compound	symmetry	system	functional	result
Ti5Co	P4/mmm	-	PBEsol+SOC	density of states N(E) averaged over approximately EF ± 0.2 eV 1.291 states/eV per atom; largest on-site spin moment 0.373 μ_B; largest single-atom μ_orb (magnitude) 0.014 μ_B
HfZrC	Pmn2_1	-	optB86b-vdW	formation enthalpy -0.67 eV/atom
Pd2AuSn2	P3m1	-	hybrid DFT (HSE06)	density of states N(E) averaged over approximately EF ± 0.2 eV 0.277 states/eV per atom
B2NP	P3m1	-	hybrid DFT (HSE06)	formation enthalpy -0.30 eV/atom
ordered CsI2.5Cl0.5	R-3m	-	hybrid DFT (HSE06)	electron effective mass m* 1.92 m₀
Mg4LaAg	P4/mmm	-	DFT (r2SCAN)	lowest zone-centre optic mode frequency (negative when imaginary) 63.85 cm^-1
ordered Mg0.5Cd0.5O	R-3m	(0001) biaxial strain, ε = +1.6%	DFT (r2SCAN)	cell volume per atom 11.4 Å³ per atom
Pd5AuAg2	P2/m	-	HISS	density of states N(E) averaged over approximately EF ± 0.2 eV 0.471 states/eV per atom